First-principles data

Task: estimate the HSE result for Rb4IrO4 in C2/m.
Answer: maximum spin magnetic moment on a single atom 1.433 μB

Q: What does r2SCAN+D3(BJ) give for Pt3SeS3Te2 in P3m1?
A: The calculated energy gap is 0.00 eV.